DFT results

r2SCAN+rVV10 predicts that CsRbTlSb [Imm2, No. 44] has a first-neighbor distance r(Tl–Sb) of 2.99 Å and a first-neighbor distance r(Cs–Rb) of 3.79 Å. r2SCAN meta-GGA gives Zr₃Ni₈In [R3m, No. 160] a 5p orbital population per In atom (occupied states) of 2.6 and a barycentre of the filled part of the In 5p band referenced to the Fermi energy of -3.76 eV. r2SCAN+rVV10 shifted to the HSE06 gap gives CsKMgBr₄ [P2₁/m, No. 11] an index of refraction along b at a wavelength of 589 nm of 1.69, a refractive index n at 589 nm for polarisation normal to (100) of 1.69 and a n_c(589 nm) of 1.71. r2SCAN meta-GGA gives Y3Sc2In3 [Immm] a plasma frequency of 2.68 eV, an rms band velocity at the Fermi level of 2.92 ×10⁵ m/s, a ρλ of 22.1 ×10⁻¹⁶ Ω m², a minimum plasma frequency of 1.73 eV, a largest intraband plasma frequency of 3.09 eV and a ρ_0λ along the best axis of 17.4 ×10⁻¹⁶ Ω m². r2SCAN with spin–orbit coupling gives LiGeBS₄ [I-4, No. 82] a r2SCAN+SOC band gap of 2.97 eV. r2SCAN shifted to the HSE06 gap predicts that CuHgPu2O8 [Pm] has a theoretical offset of the absorption onset above the band gap of 0.00 eV, an energy at which direct absorption first reaches 10 per micrometre of 2.61 eV, an absorption coefficient at 589 nm from direct transitions of 0.00 per μm and an ideal solar cell efficiency for a 0.5 μm thick absorber with direct absorption only of 14.2 %. r2SCAN meta-GGA gives MgPd₂Al₉ [I4₁/amd, No. 141] a Pd 4d projected DOS at the Fermi level (states/eV per Pd atom) of 0.12 and an Al 3p projected DOS at the Fermi level (states/eV per Al atom) of 0.18. r2SCAN+rVV10 gives Ta₂WTe₆ [C2/m, No. 12] a plasma frequency of 1.55 eV, an rms band velocity at the Fermi level of 3.14 ×10⁵ m/s, a ρλ of 68.3 ×10⁻¹⁶ Ω m², a minimum plasma frequency of 1.14 eV, a largest intraband plasma frequency of 2.11 eV and a ρ_0λ along the best axis of 39.5 ×10⁻¹⁶ Ω m². HSE06 hybrid DFT gives C₉H₁₁Cl₂NO₂ [C2/m, No. 12] a theoretical bandgap of 6.16 eV. r2SCAN meta-GGA predicts that Fe₆AlSi [P4/mmm, No. 123] has an unscreened free-carrier plasma energy ħω_p of 5.73 eV, a minimum principal-axis bare plasma energy ħω_p,min of 5.35 eV, a solar energy absorption of an opaque layer of 39 %, a VLT (10 nm film) of 25 % and an average imaginary part of the interband relative permittivity (800–2500 nm) of 25. r2SCAN shifted to the HSE06 gap predicts that BaLaCuTiO6 [Pmma] has a theoretical offset of the absorption onset above the band gap of 0.14 eV, an energy at which direct absorption first reaches 10 per micrometre of 2.22 eV, an absorption coefficient at 589 nm from direct transitions of 6.2 per μm and an ideal solar cell efficiency for a 0.5 μm thick absorber with direct absorption only of 23.0 %. HSE06 hybrid DFT predicts that Cs₂LiNbS₄ [P-1, No. 2] has a theoretical bandgap of 3.40 eV. r2SCAN+rVV10 predicts that Na3NpPu2Se6 [C2/m] has an onset of opposite-spin states below the top of the valence band of 1.66 eV and an E_CBM(opposite spin) − E_CBM of 1.08 eV. r2SCAN meta-GGA predicts that Ba₂V₂Te₂O₁₁ [P2₁/m, No. 11] has a formation energy of -2.34 eV atom⁻¹. r2SCAN meta-GGA predicts that Th₄Sb₃N₄ [Amm2, No. 38] has an optical dielectric constant (real part, 633 nm) of 15 and an optical dielectric constant (imaginary part, 633 nm) of 9.7. r2SCAN+rVV10 gives K₂Yb₂BiAs [P4mm, No. 99] an electron effective mass in the ab plane of 0.81 mₑ and a c-axis electron effective mass of 0.63 mₑ.